BaGeAs2O8 (space group C2/m) by r²SCAN → shortest bond length from As to its first coordination sphere 1.670 angstrom, distance from As to its farthest first-shell neighbor 1.718 angstrom
Al6AsP5 (space group Cm) by r²SCAN → shortest bond length from As to its first coordination sphere 2.435 angstrom, distance from As to its farthest first-shell neighbor 2.440 angstrom
In5GaN2As4 (space group Cm) by r²SCAN → shortest bond length from As to its first coordination sphere 2.533 angstrom, distance from As to its farthest first-shell neighbor 2.811 angstrom
C4H6As10 (space group P21/c) by r²SCAN+D3(BJ) → shortest bond length from As to its first coordination sphere 1.510 angstrom, distance from As to its farthest first-shell neighbor 1.936 angstrom
As6LaY5 (space group C2/m) by r²SCAN → shortest bond length from As to its first coordination sphere 2.887 angstrom, distance from As to its farthest first-shell neighbor 3.006 angstrom
ordered GaP0.5As0.5 (space group Cm) by r²SCAN → shortest bond length from As to its first coordination sphere 2.434 angstrom, distance from As to its farthest first-shell neighbor 2.452 angstrom
Ca2SrAl2As4 (space group C2/m) by GGA-PBEsol → shortest bond length from As to its first coordination sphere 2.442 angstrom, distance from As to its farthest first-shell neighbor 2.575 angstrom
Sb2As2Te3 (space group Pm) by r²SCAN+D3(BJ) → shortest bond length from As to its first coordination sphere 2.716 angstrom, distance from As to its farthest first-shell neighbor 3.315 angstrom
Al4As7GaIn3Sb (space group Pm) by HSE06 → shortest bond length from As to its first coordination sphere 2.446 angstrom, distance from As to its farthest first-shell neighbor 2.646 angstrom
Ag5As2CuS8 (space group C2) by HSE06 → shortest bond length from As to its first coordination sphere 2.171 angstrom, distance from As to its farthest first-shell neighbor 2.213 angstrom
As3CuSn2 (space group Cc) by r²SCAN → shortest bond length from As to its first coordination sphere 2.364 angstrom, distance from As to its farthest first-shell neighbor 2.668 angstrom